Computed values

CuAu(101) coating on Y2SiO5(−111) | r2SCAN+rVV10 | equilibrium interfacial distance d_0: 2.10 Å
Au(111) coating on tetragonal zirconia-structured HfO2(101) | r2SCAN+rVV10 | equilibrium interfacial distance d_0: 2.35 Å
Co(0001) coating on Y2SiO5(−111) | r2SCAN+rVV10 | equilibrium interfacial distance d_0: 1.83 Å
Ir(111) coating on Al2SiO5(101) | r2SCAN+rVV10 | equilibrium interfacial distance d_0: 1.92 Å
Ir(111) coating on graphite-structured C(0001) | r2SCAN+rVV10 | equilibrium interfacial distance d_0: 3.49 Å
Co(0001) coating on graphite-structured C(0001) | r2SCAN+rVV10 | equilibrium interfacial distance d_0: 3.30 Å
In(101) coating on BaO-terminated BaSnO3(001) | r2SCAN+rVV10 | equilibrium interfacial distance d_0: 2.77 Å
Pd(001) coating on rutile-structured TiO2(100) | r2SCAN+rVV10 | equilibrium interfacial distance d_0: 1.78 Å